Calculated properties

[DFT-LDA] t-phase HfO₂ (P42/nmc) with 6.25% Nd (cation-site basis) and 1.56% compensating O vacancies (O-site basis), no applied stress, one SQS realization with cell contents Hf₃₀Nd₂O₆₃ (remark: the same calculation in r2SCAN+rVV10 missed its lab check; the tetragonal cell is distorted, and is tetragonal only on average): mean static k value at fixed strain = 35.4, smallest principal component of the clamped static dielectric tensor = 23.7, middle principal static relative permittivity at fixed strain = 31.7, highest principal static k value at fixed strain = 50.8
[LAK] TiNiSi-type YPdAl, relaxed using the r2SCAN functional, b the shortest axis and c the longest: G/A (ballistic) across (001) = 0.298 ×10¹⁵ S/m², G/A (ballistic) across (100) = 0.365 ×10¹⁵ S/m², G/A (ballistic) across (010) = 0.399 ×10¹⁵ S/m², G/A (ballistic) across (110) = 0.411 ×10¹⁵ S/m², G/A (ballistic) across (101) = 0.364 ×10¹⁵ S/m², G/A (ballistic) across (011) = 0.392 ×10¹⁵ S/m²
[r²SCAN+rVV10] unsupported (011) nanosheet comprising 5 cationic layers of orthorhombic Pbcn-HfO₂, indices defined for lattice constants 4.9, 5.7, 5.2 Å, nothing adsorbed (remark: not checked against measurements; it may have no barrier to the lower form; only metastable): magnitude of the cation off-centring relative to the anions, parallel to the surface, at the centre of the film = 0.045 angstrom, out-of-plane cation–anion polar displacement magnitude δ_⊥ at the film center = 0.000 angstrom
[r²SCAN + Boltzmann transport with a constant mean free path] BaGaGe (space group P63/mmc), r2SCAN structure (remark: this method missed its lab check): single-band carrier concentration at 295 K from the absolute value of the mean R_H = 1.95 ×10²² cm⁻³, Hall mobility per nm of mean free path at 295 K = 1.28 cm² V⁻¹ s⁻¹
[DFT (PBEsol)] RhAl (space group Pm3̄m), substitutional C (C_Rh) in the off-centre configuration (remark: not checked against measurements): formation energy above that of the most favorable C site, at the Rh-rich extreme where the formation energy of a native defect falls to zero = 1.42 eV, formation energy above that of the most favorable C site, at the Al-rich extreme where the formation energy of a native defect falls to zero = 0.00 eV, E_f − E_f,min for C sites at mid-range chemical potentials = 0.00 eV
[PBEsol ΔSCF on r²SCAN+rVV10 geometries] bare monoclinic ZrO2(-111), C atom (bonded to 2 H, N and C, and to Zr of the surface) of intact adsorbed Hf(NEtMe)4, coverage 0.75 per nm² (remark: its lab check passed, but had no case like this): C 1s XPS peak position on a binding-energy scale zeroed at the adsorbate-free surface's vacuum level and calibrated with one measured line = 290.68 eV
[r²SCAN-D4//ωB97X-D3(BJ)] reaction Se(CF₃)Cl(g) + e⁻ → SeCl(g) + CF₃⁺(g) + 2e⁻ (remark: not checked against measurements): thermodynamic energy threshold E_thr at 0 K = 11.49 eV
[r²SCAN+rVV10] free-standing (110)-cut slab of CaF₂-type CeO₂ (Fm-3m) containing 8 cation planes, clean slab with optimized in-plane lattice vectors, areas as cleaved (remark: not checked against measurements): effective coordination number in cation layer 1 from the surface, averaged over both faces = 6.0, effective coordination number in cation layer 2 from the surface, averaged over both faces = 7.9, effective coordination number in cation layer 3 from the surface, averaged over both faces = 8.0, effective coordination number in cation layer 4 from the surface, averaged over both faces = 8.0
[r²SCAN+rVV10] polar orthorhombic (Pca21) ZrO2 with Ba on 3.12% of the cation sites and Nb on 6.25% of the cation sites, stress-free, one quasi-random Zr29Nb2BaO64 cell: Born effective charge Z* of Nb (average) = 6.28 e, Born effective charge Z* of Zr (average) = 5.40 e, Born effective charge Z* of Ba (average) = 2.92 e, Born effective charge Z* of O (average) = -2.69 e
[ωB97M-V//ωB97X-D3(BJ)] gas-phase dissociation SnMe(NH2)⁺ → Sn(NH2)⁺ + CH3 (remark: not checked against measurements): ΔE_diss(0 K) = 1.05 eV
[DD-RSH-CAM] HfZrO4 (space group Cmmm), Ta on Hf's site (remark: spin-orbit coupling matters here, and is left out; less sure for a partly filled d or f shell; the carriers may be the host's own; a charge may not be stable; this method missed its lab check): acceptor ionization energy (0/-) = 5.89 eV, (0/-) thermodynamic transition level below the conduction band edge = 0.57 eV, (-/3-) thermodynamic transition level above the valence band edge = 6.08 eV, (-/3-) thermodynamic transition level below the conduction band edge = 0.37 eV
[r²SCAN-D4//ωB97X-D3(BJ)] Rh⁻ formation from gaseous Rh(NO) by electron attachment with loss of neutral NO (remark: not checked against measurements; an atom's spin-orbit lowering may be too small): thermodynamic energy threshold E_thr at 0 K = 1.94 eV